DFT results

## a-InGaZnO₄ (low density, 5.24 g/cc), O atom (bonded to 4 In at 2.12 to 2.49 Å), defect-free, quenched sample 4
LAK on r2SCAN geometries results
remark: such values missed their lab check; a learned potential made the glass
¹⁷O C_Q: 3.00 MHz

## a-InGaZnO (In:Ga:Zn = 2:3:1), O atom (bonded to 1 In, 1 Ga and 1 Zn at 1.87 to 2.08 Å), defect-free, quenched sample 2
r2SCAN with semicore states results
remark: such values missed their lab check; a learned potential made the glass
¹⁷O C_Q: 5.17 MHz